DFT results

crystal, symmetry, case, theory, remark, result
niobium manganese selenide Nb3MnSe6, P6322, "Sb atom occupying a Nb lattice site (SbNb) (site 2 of 2), 1 in every 12 substituted", GGA-PBEsol, "doubtful: the average over energy may be far from the value at the Fermi level itself, and can even change the other way", spin polarization ratio near the Fermi energy 35.37 %
Co2Pt2Cu5 intermetallic, Imm2, -, r²SCAN, -, spin polarization ratio near the Fermi energy -53.70 %; maximum spin magnetic moment on a single atom 2.056 μ_B; enthalpy of mixing ΔH_mix from the I4/mmm end members Co4Cu5 and Pt4Cu5 -45.34 meV atom⁻¹
Rh3NiGa2 intermetallic, P-3m1, "(11-20) surface plane, 6.3 Å thin film", GGA-PBEsol, -, spin polarization ratio near the Fermi energy -19.79 %; maximum spin magnetic moment on a single atom 0.679 μ_B
orthorhombic dicobalt silicide (110), -, 4.4 Å thin film, r²SCAN, -, spin polarization ratio near the Fermi energy -15.36 %; maximum spin magnetic moment on a single atom 1.543 μ_B
EuGa4 intermetallic, I4/mmm, "neutral Ga-on-Eu antisite defect (GaEu), 25 atoms/cell", r²SCAN, -, spin polarization ratio near the Fermi energy 65.22 %; net spin magnetic moment per cell 27.57 μ_B; maximum spin magnetic moment on a single atom 6.886 μ_B
cesium molybdenum bromide Cs2MoBr6, Fm-3m, "S atom occupying a Br lattice site (SBr), 1 in every 24 substituted", r²SCAN, -, spin polarization ratio near the Fermi energy 99.08 %; net spin magnetic moment per cell 7 μ_B; maximum spin magnetic moment on a single atom 1.635 μ_B
Sr3LaFe4O12, Im-3m, "neutral Sr vacancy, 40-atom cell", mBEEF, doubtful, spin polarization ratio near the Fermi energy -1.88 %; net spin magnetic moment per cell 31.11 μ_B
Cu3Au-type Pt3Mn, -, "Ta atom occupying a Mn lattice site (TaMn), 1 in every 8 substituted", r²SCAN, -, spin polarization ratio near the Fermi energy 15.84 %; net spin magnetic moment per cell 31.78 μ_B; maximum spin magnetic moment on a single atom 4.186 μ_B
barium zirconium ruthenium oxide Ba3ZrRu2O9, P63/mmc, "Cr atom occupying a Ru lattice site (CrRu), 1 in every 4 substituted", r²SCAN, -, spin polarization ratio near the Fermi energy -3.75 %; maximum spin magnetic moment on a single atom 2.255 μ_B
sodium rhodium fluoride NaRhF6, Fm-3m, -, r²SCAN, -, spin polarization ratio near the Fermi energy -99.94 %; maximum spin magnetic moment on a single atom 1.087 μ_B
chromium sesquiselenide (Cr2Se3), P-31c, "Zn atom occupying a Cr lattice site (ZnCr) (site 2 of 3), 1 in every 16 substituted", GGA-PBEsol, "doubtful: the average over energy may be far from the value at the Fermi level itself, and can even change the other way", spin polarization ratio near the Fermi energy 80.34 %
Fe4IrAl5 intermetallic, P4/mmm, "(110) surface plane, 4.1 Å thin film", GGA-PBEsol, doubtful, spin polarization ratio near the Fermi energy -45.05 %
Ti4NbCo5 intermetallic, P4/mmm, -, GGA-PBEsol, -, spin polarization ratio near the Fermi energy 20.34 %; maximum spin magnetic moment on a single atom 0.837 μ_B
RhPd12Ag3 intermetallic, P4/mmm, "neutral Pd monovacancy (VPd) (site 2 of 5), 32 atoms/cell", r²SCAN, -, spin polarization ratio near the Fermi energy -28.65 %; maximum spin magnetic moment on a single atom 1.375 μ_B
yttrium nickelate (YNiO3), R-3c, "neutral Ni-on-Y antisite defect (NiY), 40 atoms/cell", r²SCAN, doubtful, spin polarization ratio near the Fermi energy 5.55 %
PtNiCu2, I-4m2, "Co substituting for Cu (site 1 of 2), 25% Co", r²SCAN, -, spin polarization ratio near the Fermi energy -56.86 %; net spin magnetic moment per cell 3.677 μ_B; maximum spin magnetic moment on a single atom 2.058 μ_B
Ni3In, Pm-3m, "Sb substituting for In, 1 in 8", r²SCAN, "doubtful: the average over energy may be far from the value at the Fermi level itself, and can even change the other way", spin polarization ratio near the Fermi energy -46.89 %
calcium manganese indium selenide CaMnIn4Se8, R3m, -, GGA-PBEsol, -, spin polarization ratio near the Fermi energy 48.96 %; maximum spin magnetic moment on a single atom 4.162 μ_B
GdCd3 intermetallic, P63/mmc, "(0001) surface plane, 7.4 Å thin film", GGA-PBEsol, -, spin polarization ratio near the Fermi energy -58.31 %; maximum spin magnetic moment on a single atom 7.027 μ_B
Co2CuAl3 intermetallic, P4/mmm, "(110) surface plane, 4.0 Å thin film", r²SCAN, doubtful, spin polarization ratio near the Fermi energy -16.50 %
Rh2NiSn intermetallic, Fm-3m, "Ag atom occupying a Rh lattice site (AgRh), 1 in every 16 substituted", AM05, "doubtful: the average over energy may be far from the value at the Fermi level itself, and can even change the other way", spin polarization ratio near the Fermi energy -36.27 %
Co2Pt3Mn4 intermetallic, C2/m, -, GGA-PBEsol, -, spin polarization ratio near the Fermi energy 25.95 %; maximum spin magnetic moment on a single atom 3.017 μ_B
211 MAX phase AlTa2C, -, "Cr atom occupying an Al lattice site (CrAl), 1 in every 8 substituted", r²SCAN, -, spin polarization ratio near the Fermi energy 4.59 %
rock-salt thulium monoarsenide (110), Fm-3m, 6.1 Å thin film, GGA-PBEsol, -, spin polarization ratio near the Fermi energy -83.62 %; maximum spin magnetic moment on a single atom 1.535 μ_B
potassium barium ruthenium oxide KBa3Ru2O9, P-3m1, "S atom occupying an O lattice site (SO) (5-fold site), 1 in every 18 substituted", r²SCAN, not the ground state; doubtful, spin polarization ratio near the Fermi energy 92.30 %; net spin magnetic moment per cell 10 μ_B
Ti2FeIr intermetallic, Fm-3m, "Ni atom occupying a Fe lattice site (NiFe), 1 in every 8 substituted", r²SCAN, "doubtful: the cells may be in different spin or electronic states, so their differences needn't come from the stated change", spin polarization ratio near the Fermi energy 32.67 %; net spin magnetic moment per cell 5.388 μ_B
molybdenum ruthenium iridium oxide MoRuIrO6, P3m1, "neutral interstitial H (H(i)), 36 atoms/cell", r²SCAN, doubtful, spin polarization ratio near the Fermi energy 10.57 %; net spin magnetic moment per cell 7.674 μ_B
Ca5Ir3O12, P-62m, "Fe substituting for Ir, 1 in 6", r²SCAN, -, spin polarization ratio near the Fermi energy 13.30 %; net spin magnetic moment per cell 1.679 μ_B; maximum spin magnetic moment on a single atom 3.424 μ_B
Ta3Nb4Mn intermetallic, P4/mmm, "(110) surface plane, 4.5 Å thin film", r²SCAN, -, spin polarization ratio near the Fermi energy 1.32 %; maximum spin magnetic moment on a single atom 3.517 μ_B
infinite-layer SrCuO2, P4/mmm, "Ni substituting for Cu, 1 in 8", GGA-PBEsol, doubtful, spin polarization ratio near the Fermi energy -18.57 %; net spin magnetic moment per cell 0.935 μ_B
MnNi5 intermetallic, Cmmm, "(100) surface plane, 7.0 Å thin film", vdW-DF2, doubtful, spin polarization ratio near the Fermi energy -43.06 %
strontium molybdenum fluoride SrMoF6, R-3, -, GGA-PBEsol, -, spin polarization ratio near the Fermi energy 100 %; Voigt–Reuss–Hill shear modulus 17.67 GPa; VRH-averaged elastic modulus E 46.45 GPa; elastic stiffness c11 66.26 GPa; elastic stiffness c12 19.01 GPa; elastic stiffness c13 38.58 GPa